formula, space group, method, result
intermetallic Ir3Ni2, C2/m, hybrid DFT (HSE06), density of states within about 0.2 eV of the Fermi level 0.603 states/eV per atom
intermetallic PtCuZn4, C2/m, DFT-PBEsol, "density of states within about 0.2 eV of the Fermi level 0.299 states/eV per atom; shear modulus (Hill average) 41.72 GPa; Young's modulus (Hill average) 114.1 GPa; Drude plasma energy (mean over directions) 7.416 eV; resistivity times mean free path, ρλ (mean over directions) 9.041 10⁻¹⁶ Ω m²; Poisson's ratio (Hill average) 0.368"
KO8 (potassium oxide), F222, DFT (LDA), density of states within about 0.2 eV of the Fermi level 0.297 states/eV per atom
Hf3TaC, Pm-3m, LDA+SOC, density of states within about 0.2 eV of the Fermi level 0.915 states/eV per atom
B2 LuZn, -, OFR2, "density of states within about 0.2 eV of the Fermi level 0.738 states/eV per atom; mean Fermi velocity 4.683 10⁵ m/s; Drude plasma energy (mean over directions) 5.001 eV; resistivity times mean free path, ρλ (mean over directions) 10.71 10⁻¹⁶ Ω m²"
Ti3NbMoSi3, P4mm, rMS-RPBEl, density of states within about 0.2 eV of the Fermi level 0.754 states/eV per atom
CrC (chromium carbide), Cmcm, DFT (LDA), density of states within about 0.2 eV of the Fermi level 0.577 states/eV per atom; mean Fermi velocity 3.640 10⁵ m/s
ZrReS4 (zirconium rhenium sulfide), Cm, rVV10, density of states within about 0.2 eV of the Fermi level 0.307 states/eV per atom; shear modulus (Hill average) 26.52 GPa; Young's modulus (Hill average) 67.70 GPa; Poisson's ratio (Hill average) 0.277